When monoclinic AsSe2 [No. 5] is calculated with a fit to the RPA's screening (on r2SCAN's bands), the screening wave vector is 1.16 Å⁻¹.
When rhombohedral zinc scandium gallium oxide ZnScGaO4 [No. 160] is calculated with a fit to the RPA's screening (on r2SCAN's bands), the screening wave vector is 1.45 Å⁻¹.